{"formula": "NbRu2Co", "sg": "Pmm2", "xc": "SevenNet-l3i5 (machine-learned potential)", "compression modulus [GPa]": 242}
{"formula": "ordered YTa0.5Nb0.5Si", "sg": "No. 115", "xc": "HSE03", "compression modulus [GPa]": 111}
{"formula": "Au3Pd7", "sg": "No. 12", "xc": "PBEsol", "compression modulus [GPa]": 195}
{"formula": "PtCo3Al4", "sg": "No. 123", "xc": "PBEsol", "compression modulus [GPa]": 197}
{"formula": "KLaS2", "sg": "No. 166", "xc": "r2SCAN", "compression modulus [GPa]": 40}
{"formula": "H2Cd2O3", "sg": "No. 164", "xc": "LDA", "compression modulus [GPa]": 78}
{"formula": "Be4FeSi", "sg": "F-43m", "xc": "r2SCAN", "compression modulus [GPa]": 186}
{"formula": "LaCuAuGe2", "sg": "No. 119", "xc": "PBEsol", "compression modulus [GPa]": 106}
{"formula": "Nb10Si7", "sg": "P-31m", "xc": "PBEsol", "compression modulus [GPa]": 201}
{"formula": "Co2LiSi", "sg": "Fm-3m", "xc": "r2SCAN", "compression modulus [GPa]": 192}
{"formula": "Y3HfO", "sg": "No. 221", "xc": "PBEsol", "compression modulus [GPa]": 84}
{"formula": "Ag2Cu7", "sg": "Immm", "xc": "PBEsol", "compression modulus [GPa]": 149}
{"formula": "Sc4AuAg2In", "sg": "R-3m", "xc": "HSE06", "compression modulus [GPa]": 89}
{"formula": "BeZn4Se3Te2", "sg": "No. 44", "xc": "SevenNet-l3i5 (machine-learned potential)", "compression modulus [GPa]": 51}
{"formula": "ScPbIO6", "sg": "No. 149", "case": "in the GaPbIO6 lattice", "xc": "MACE-MPA-0 (machine-learned potential)", "compression modulus [GPa]": 110}
{"formula": "NbCu2", "sg": "No. 139", "xc": "SG4", "compression modulus [GPa]": 172}
{"formula": "Zn2Si", "sg": "No. 225", "xc": "PET-OMAD-S (machine-learned potential)", "compression modulus [GPa]": 86}
{"formula": "Mg5Sc3", "sg": "Cmmm", "xc": "r2SCAN", "compression modulus [GPa]": 49}
{"formula": "Ag2SnSSe2", "sg": "No. 36", "xc": "PET-MAD-S 1.6 (machine-learned potential)", "compression modulus [GPa]": 41}
{"formula": "Mg2Al", "sg": "No. 15", "xc": "EAM (force field)", "compression modulus [GPa]": 46}
{"formula": "Ag2HgSnSSe3", "sg": "No. 8", "xc": "PET-OMAD-S (machine-learned potential)", "compression modulus [GPa]": 52}
{"formula": "WCo2", "sg": "No. 227", "xc": "PET-OMat-S (machine-learned potential)", "compression modulus [GPa]": 232}
{"formula": "ordered In0.8Al0.2P0.8Sb0.2", "sg": "No. 44", "xc": "MACE-MPA-0 (machine-learned potential)", "compression modulus [GPa]": 65}
{"formula": "ScNiZnAl", "sg": "No. 216", "xc": "HSE12", "compression modulus [GPa]": 114}